We ran DFT-r2SCAN on the (11-20) face of Nb₅Si₃B (P6₃/mcm) and found that its specific surface energy is 2.47 J/m^2.

When the (11-20) face of Chevrel phase CaMo₆S₈ is calculated with DFT-r2SCAN, the specific surface energy is 0.52 J/m^2.

When the (110) face of Mn₄Fe₃Al (P4mm) is calculated with DFT-r2SCAN, the specific surface energy is 1.81 J/m^2.

We ran DFT-r2SCAN on the (111) face of L12 Pt₃Ga and found that its specific surface energy is 1.61 J/m^2.

We ran r2SCAN+rVV10 on the (105) face of Ag₂HgSnTe₄ (I-42m) and found that its specific surface energy is 0.40 J/m^2.

We ran DFT-r2SCAN on the (116) face of TmFe₂B₂ (I4/mmm) and found that its specific surface energy is 2.42 J/m^2.

When the (210) face of pyrochlore Lu₂Ru₂O₇ is calculated with DFT-r2SCAN, the specific surface energy is 1.85 J/m^2.

We ran DFT-r2SCAN on the (110) face of Nb₃V (Cmcm) and found that its specific surface energy is 2.38 J/m^2.

We ran DFT-r2SCAN on the (111) face of Ti₇Al₂₄Sb (P4/mmm) and found that its specific surface energy is 1.33 J/m^2.

We ran DFT-r2SCAN on the (211) face of chalcopyrite ZnSnP₂ (I-42d) and found that its specific surface energy is 0.85 J/m^2.

When the (10-10) face of Hf₃Ru₃SiAs₂ (P-62m) is calculated with DFT-r2SCAN, the specific surface energy is 1.98 J/m^2.

When the (001) face of Ruddlesden-Popper Sr₂ZrO₄ (I4/mmm) is calculated with r2SCAN+rVV10, the specific surface energy is 1.06 J/m^2.

When the (11-1) face of Sc₄ZrO (C2/c) is calculated with r2SCAN+rVV10, the specific surface energy is 1.68 J/m^2.

When the (10-2) face of Y₄Ni₃Zn (Pm) (NM calculation) is calculated with DFT-r2SCAN, the specific surface energy is 1.18 J/m^2.

We ran DFT-r2SCAN on the (001) face of BaB₂Se₆ (Cmce) and found that its specific surface energy is 0.05 J/m^2.

When the (041) face of ScNiZn (Cmcm) (NM calculation) is calculated with r2SCAN+rVV10, the specific surface energy is 1.87 J/m^2.

We ran DFT-r2SCAN on the (131) face of Mg₂Rh₃Zn (Cmmm) and found that its specific surface energy is 1.75 J/m^2.

When the (210) face of rock-salt SnTe (Fm-3m) is calculated with r2SCAN+rVV10, the specific surface energy is 0.39 J/m^2.

We ran r2SCAN+rVV10 on the (010) face of P₄O₆ (P2₁/m) and found that its specific surface energy is 0.16 J/m^2.

We ran DFT-r2SCAN on the (10-11) face of Na₂O₂ (P-62m) and found that its specific surface energy is 0.72 J/m^2.

We ran DFT-PBEsol on the (130) surface of Sc5Pd2Ga5 (Immm) (remark: perhaps lowered by a distortion) and found that its specific surface energy is 1.39 J/m^2.

When the (10-11) face of Ti₃TaAl₂C₂ (P3m1) is calculated with r2SCAN+rVV10, the specific surface energy is 2.65 J/m^2.

We ran DFT-r2SCAN on the (011) surface of NdNiRu (Imma) and found that its specific surface energy is 1.46 J/m^2.

When the (100) surface of Y3InO6 (P1) is calculated with DFT-r2SCAN (remark: may be polar), the specific surface energy is 1.53 J/m^2.